Computed values

Compound; Case; Method; Remark; Net s spin on the atom (in its PAW sphere) [electrons]; Net p spin on the atom (in its PAW sphere) [electrons]; Net d spin on the atom (in its PAW sphere) [electrons]
InGaZnO4 (amorphous, low density, 5.24 g/cm³); "In atom (neighbours O at 2.06, 2.10, 2.14, 2.24, 2.51 and 2.54 Å; nearest metal Zn at 3.13 Å; 4.77 Å from the defect) at an O vacancy (charge +1; the missing O was bonded to 2 Ga and 1 Zn; nearest metals Zn at 1.8 Å, Ga at 1.8 Å, Ga at 2.8 Å, Ga at 3.7 Å and In at 3.9 Å)"; HSE06 on r2SCAN geometries; "a learned potential made the glass; this form is never the stable one in HSE06"; 0.003; 0.001; 0.001